DFT results

mBJ run on ZrO2 (P42/nmc), -3% biaxial strain in the (100) plane finished: computed smallest direct gap = 4.956 eV [measured: ZrO2 (tetragonal, P42/nmc): smallest direct gap = 5.87 eV (film, nanostructure, 5 nm layers in Al2O3 nanolaminate, Al2O3 absorption subtracted, optical transmission and reflection)]
GW (G0W0@PBE) run on cubic AlP finished: computed smallest direct gap = 3.993 eV [measured: smallest direct gap = 3.6 eV (cubic, 4.2 K, at Γ point)]